{"formula": "free-standing (010) slab of polar orthorhombic (Pca21) ZrO2 with 6 cation layers", "case": "polar axis c, 2×1 cell, bare, doped with 2 N for O and 1 O vacancy per 54 Å² cell, dopants in the second cation layer", "xc": "r2SCAN+rVV10", "remark": "not checked against measurements; the doped film is only metastable", "average change in host bond vectors far from the dopant sites [Å]": 0.16}
{"formula": "a free-standing (100) film of 6 cation layers cut from β (C2/m) Ga2O3", "case": "indexed on a 12.2 × 3.0 × 5.8 Å cell, 2×1 cell, bare, doped with 2 N for O and 1 O vacancy per 35 Å² cell, dopants in the outermost cation layer", "xc": "r2SCAN+rVV10", "remark": "not checked against measurements", "average change in host bond vectors far from the dopant sites [Å]": 0.00}